First-principles data

harmonic transition-state theory on RPBE//rev-vdW-DF2 gives the reaction Ir(acac)(CO)2* → Ir(CH3C(O)CC(CH3)O)(CO)2* + H* on Ir(211) precovered with 7.7 CO per nm² (1.82 nm² cell, acac: acetylacetonate) (remark: an adsorbed state may be short-lived; it may split as it lands; the barrier may be far too high, as the path may not begin at the reactant's lowest pose; may be too fast, as any rise to the separated fragments isn't counted; the reactant is unbound in this method, so this means little) a lg(k_fwd/s⁻¹) at 200 °C of 7.1, a lg(k_fwd/s⁻¹) at 300 °C of 8.2 and a lg(k_fwd/s⁻¹) at 400 °C of 8.9.
harmonic transition-state theory on r²SCAN+rVV10//rev-vdW-DF2 gives surface reaction Al(CH3)2ClF* → Al(CH3)ClF* + CH3* over Al-terminated D0_23-ZrAl3(110) (remark: the same calculation in rev-vdW-DF2 missed its lab check on barriers) a lg(k_fwd/s⁻¹) at 200 °C of 1.9, a lg(k_fwd/s⁻¹) at 300 °C of 3.6, a lg(k_fwd/s⁻¹) at 400 °C of 4.7 and a log10 of the reverse rate constant in s⁻¹ at 300 °C, per site at unit coverages of 1.6.
harmonic transition-state theory on optB88-vdW//rev-vdW-DF2 predicts that the reaction Al(CH3CH(CH2)CH3)3Cl* + Ni(tmeda)Cl* → Ni(CH3CH(CH2)CH3)(tmeda)Cl* + Al(CH3CH(CH2)CH3)2Cl* on Al-terminated Ni2Al3(10-11) (tmeda: tetramethylethylenediamine) (remark: the same calculation in rev-vdW-DF2 missed its lab check on barriers; only an estimate, as no saddle converged; further bonds break past the saddle) has a log₁₀(k_1/s⁻¹), forward step, per site with θ = 1 for each adsorbed reactant, T = 200 °C of -13.9, a log₁₀(k_1/s⁻¹), forward step, per site with θ = 1 for each adsorbed reactant, T = 300 °C of -8.9, a log₁₀(k_1/s⁻¹), forward step, per site with θ = 1 for each adsorbed reactant, T = 400 °C of -5.8 and a log10 of the reverse rate constant in s⁻¹ at 300 °C, per site at unit coverages of 13.1.
harmonic transition-state theory on optB88-vdW//rev-vdW-DF2 predicts that the reaction Rh(EtCp)(chd)* → Rh(cyclo[CH2CHCHCHCHCH])(EtCp)* + H* on Rh(100) (chd: 1,3-cyclohexadiene) (remark: the same calculation in rev-vdW-DF2 missed its lab check on barriers; a lower path, on which other bonds change too, may exist) has a lg(k_fwd/s⁻¹) at 200 °C of 2.2, a lg(k_fwd/s⁻¹) at 300 °C of 4.0, a lg(k_fwd/s⁻¹) at 400 °C of 5.3 and a log10 of the probability of reaction per surface impingement from the gas at 300 °C of 0.0.
harmonic transition-state theory on rev-vdW-DF2 predicts that CH3CH2OH(ad) → CH2CH2OH(ad) + H(ad) on Cp/Mo(110) (Cp precoverage 2.3 × 10¹⁴ cm⁻²) (in-plane cell area 1.75 nm²) (remark: this method missed its lab check on clean surfaces' barriers) has a lg(k_fwd/s⁻¹) at 200 °C of 5.1, a lg(k_fwd/s⁻¹) at 300 °C of 6.4, a lg(k_fwd/s⁻¹) at 400 °C of 7.3 and a log10 of the reverse rate constant in s⁻¹ at 300 °C, per site at unit coverages of 3.0.
harmonic transition-state theory on optB88-vdW//rev-vdW-DF2 gives the reaction Ru(dmpd)2* → Ru(dmpd)* + dmpd* on Ru(10-15) precovered with 5.9 CO per nm² (1.69 nm² cell, dmpd: 2,4-dimethylpentadienyl) (remark: the same calculation in rev-vdW-DF2 missed its lab check on clean surfaces' barriers; a lower path may have been missed; DFT didn't follow the whole path; may be too fast, as any rise to the separated fragments isn't counted) a lg(k_fwd/s⁻¹) at 200 °C of 12.6, a lg(k_fwd/s⁻¹) at 300 °C of 12.7 and a lg(k_fwd/s⁻¹) at 400 °C of 12.7.
harmonic transition-state theory on RPBE//rev-vdW-DF2 predicts that the reaction Mo((CH3)3CN)2(N(CH3)2)2* → Mo(CH3C(CH2)(CH3)N)((CH3)3CN)(N(CH3)2)2* + H* on Si-terminated tetragonal MoSi2(112) precovered with 4.8 Cl per nm² (in-plane cell area 1.65 nm²) (remark: the surface itself rearranges; the layer rearranges into a higher form than its reference, and a lower one may exist; may be too fast, as any rise to the separated fragments isn't counted; the reactant is unbound in this method, so this means little) has a lg(k_fwd/s⁻¹) at 200 °C of -11.8, a lg(k_fwd/s⁻¹) at 300 °C of -7.4 and a lg(k_fwd/s⁻¹) at 400 °C of -4.4.
harmonic transition-state theory on r²SCAN+rVV10//rev-vdW-DF2 predicts that the reaction Ru(tmm)(CO)3* → Ru(CO)3* + tmm* on Al-terminated RuAl(100) precovered with 6.2 CH3 per nm² (1.61 nm² cell, tmm: trimethylenemethane) (remark: the same calculation in rev-vdW-DF2 missed its lab check on clean surfaces' barriers; a lower path may have been missed; DFT didn't follow the whole path; the saddle is mainly another motion than the bond's breaking; may be too fast, as any rise to the separated fragments isn't counted) has a lg(k_fwd/s⁻¹) at 200 °C of -4.0, a lg(k_fwd/s⁻¹) at 300 °C of -1.3, a lg(k_fwd/s⁻¹) at 400 °C of 0.5 and a log10 of the unblocked reaction probability per gas-surface encounter at 300 °C (no blocking by the layer) of -12.4.
harmonic transition-state theory on rev-vdW-DF2 predicts that the reaction Co(tmeda)Cl2* → CoCl2* + tmeda* on Co/Si-terminated CoSi(100) precovered with 10.2 H per nm² (1.56 nm² cell, tmeda: tetramethylethylenediamine) (remark: this method missed its lab check on clean surfaces' barriers; the barrier may be too high, as the path starts above the reactants' lowest state; only an estimate, as no saddle converged; may be too fast, as any rise to the separated fragments isn't counted) has a lg(k_fwd/s⁻¹) at 200 °C of 8.1, a lg(k_fwd/s⁻¹) at 300 °C of 9.5, a lg(k_fwd/s⁻¹) at 400 °C of 10.5 and a log10 of the unblocked reaction probability per gas-surface encounter at 300 °C (no blocking by the layer) of -0.1.
harmonic transition-state theory on rev-vdW-DF2 predicts that the bond-breaking step that turns adsorbed SiClI into adsorbed SiCl plus iodine adatom on Si/Ti-terminated Ti5Si3(0001) (remark: this method missed its lab check on barriers; the program warned about an electronic state; further bonds break past the saddle) has a lg(k_fwd/s⁻¹) at 200 °C of 2.3, a lg(k_fwd/s⁻¹) at 300 °C of 4.2, a lg(k_fwd/s⁻¹) at 400 °C of 5.4 and a log10 of the reverse rate constant in s⁻¹ at 300 °C, per site at unit coverages of -3.8.
harmonic transition-state theory on r²SCAN+rVV10//rev-vdW-DF2 gives the reaction MoO2Br2* → MoOBr2* + O* on Si-terminated Mo3Si(110) precovered with 17.7 Mo per nm² (1.35 nm² cell) (remark: the same calculation in rev-vdW-DF2 missed its lab check on clean surfaces' barriers; it may split as it lands; the barrier may be too high, as the path starts above the reactants' lowest state; may be too fast, as any rise to the separated fragments isn't counted) a lg(k_fwd/s⁻¹) at 200 °C of 7.5, a lg(k_fwd/s⁻¹) at 300 °C of 8.3 and a lg(k_fwd/s⁻¹) at 400 °C of 9.0.
harmonic transition-state theory on RPBE//rev-vdW-DF2 predicts that the reaction Hf(cyclo[C(CH2)CHCHCHCH])* → Hf* + cyclo[C(CH2)CHCHCHCH]* on Hf/N-terminated HfN(100) (remark: DFT didn't follow the whole path) has a lg(k_fwd/s⁻¹) at 200 °C of -9.2, a lg(k_fwd/s⁻¹) at 300 °C of -5.4, a lg(k_fwd/s⁻¹) at 400 °C of -2.6 and a log10 of the reverse rate constant in s⁻¹ at 300 °C, per site at unit coverages of 7.8.
harmonic transition-state theory on r²SCAN+rVV10//rev-vdW-DF2 gives the reaction AlH3(N(CH3)3)* → AlH2(N(CH3)3)* + H* on Al-terminated Al3Ta(110) precovered with 7.2 Cl per nm² (1.4 nm² cell) (remark: the same calculation in rev-vdW-DF2 missed its lab check on clean surfaces' barriers; the surface itself rearranges; an adsorbed state may be short-lived; the layer has a lower arrangement that the search missed; may include a further rebuilding of the surface; may be too fast, as any rise to the separated fragments isn't counted) a lg(k_fwd/s⁻¹) at 200 °C of 11.1, a lg(k_fwd/s⁻¹) at 300 °C of 11.4 and a lg(k_fwd/s⁻¹) at 400 °C of 11.6.
harmonic transition-state theory on RPBE//rev-vdW-DF2 gives the dissociation of adsorbed H2 into 2 adsorbed H on Al/Co-terminated CoAl(110) precovered with N(CH3)2 at 3.3 per nm² (in-plane cell area 0.91 nm²) (remark: the saddle is mainly another motion than the bond's breaking) a lg(k_fwd/s⁻¹) at 200 °C of 9.7, a lg(k_fwd/s⁻¹) at 300 °C of 10.1, a lg(k_fwd/s⁻¹) at 400 °C of 10.4, a log10 of the reverse rate constant in s⁻¹ at 300 °C, per site at unit coverages of 1.5 and a log10 of the unblocked reaction probability per gas-surface encounter at 300 °C (no blocking by the layer) of -2.8.
harmonic transition-state theory on RPBE//rev-vdW-DF2 gives the reaction CoCp(CO)2* → CoCp(CO)* + CO* on Si-terminated CoSi2(111) precovered with 5.4 CH3 per nm² (in-plane cell area 1.49 nm²) (remark: the surface itself rearranges; may be too fast, as any rise to the separated fragments isn't counted; the reactant is unbound in this method, so this means little) a lg(k_fwd/s⁻¹) at 200 °C of 11.4, a lg(k_fwd/s⁻¹) at 300 °C of 11.7 and a lg(k_fwd/s⁻¹) at 400 °C of 11.9.
harmonic transition-state theory on RPBE//rev-vdW-DF2 predicts that the reaction Al(N(CH3)2)2* + CuI* → Al(N(CH3)2)2I* + Cu* on Al/Cu-terminated θ-CuAl2(101) (remark: the surface itself rearranges) has a log₁₀(k_1/s⁻¹), forward step, per site with θ = 1 for each adsorbed reactant, T = 200 °C of 10.5, a log₁₀(k_1/s⁻¹), forward step, per site with θ = 1 for each adsorbed reactant, T = 300 °C of 10.8, a log₁₀(k_1/s⁻¹), forward step, per site with θ = 1 for each adsorbed reactant, T = 400 °C of 11.0 and a log10 of the reverse rate constant in s⁻¹ at 300 °C, per site at unit coverages of 9.4.
harmonic transition-state theory on rev-vdW-DF2 gives the reaction Al(N(CH3)2)2(Me-amd)* → Al(N(CH3)2)(Me-amd)* + N(CH3)2* on Al/Cu-terminated η2-CuAl(001) (axes b < c < a) (Me-amd: N,N'-dimethylacetamidinate) (remark: this method missed its lab check on barriers; the barrier may be too low, as DFT didn't follow the whole path) a lg(k_fwd/s⁻¹) at 200 °C of 4.6, a lg(k_fwd/s⁻¹) at 300 °C of 6.3, a lg(k_fwd/s⁻¹) at 400 °C of 7.4, a log10 of the reverse rate constant in s⁻¹ at 300 °C, per site at unit coverages of 5.4 and a log10 of the probability of reaction per surface impingement from the gas at 300 °C of 0.0.
harmonic transition-state theory on RPBE//rev-vdW-DF2 gives the reaction Hf(CH3)2Cp2* → Hf(CH3)2(Cp)* + (Cp)* on Si-terminated HfSi(210) (axes b < c < a) (remark: DFT didn't follow the whole path) a lg(k_fwd/s⁻¹) at 200 °C of -5.0, a lg(k_fwd/s⁻¹) at 300 °C of -2.1, a lg(k_fwd/s⁻¹) at 400 °C of 0.0, a log10 of the reverse rate constant in s⁻¹ at 300 °C, per site at unit coverages of -5.7 and a log10 of the probability of reaction per surface impingement from the gas at 300 °C of -21.0.
harmonic transition-state theory on optB88-vdW//rev-vdW-DF2 predicts that the reaction CH2OH* → CHOH* + H* on Al-terminated NiAl(100) (remark: the same calculation in rev-vdW-DF2 missed its lab check on barriers) has a lg(k_fwd/s⁻¹) at 200 °C of -1.1, a lg(k_fwd/s⁻¹) at 300 °C of 1.5, a lg(k_fwd/s⁻¹) at 400 °C of 3.3 and a log10 of the reverse rate constant in s⁻¹ at 300 °C, per site at unit coverages of 2.3.